r2SCAN predicts that a Ga atom (with a share of the trapped electrons; neighbours O at 1.84, 1.93 and 1.95 Å; nearest metal Zn at 2.40 Å; 3.74 Å from the defect) at an O vacancy holding one H (charge -1; as H on metal; the missing O was bonded to 1 Ga and 3 Zn; nearest metals Ga at 1.7 Å, Zn at 1.8 Å, Zn at 2.1 Å, Ga at 3.7 Å and In at 3.7 Å) in amorphous InGaZnO₄ with a low mass density of 4.75 g cm⁻³ (remark: a learned potential made the glass; it may ionize in a larger cell; metals trap two of the electrons, and in HSE06 such forms are almost never as stable as charge +1) has a ns(defect) − ns(no defect) within the same atom's sphere of 0.11.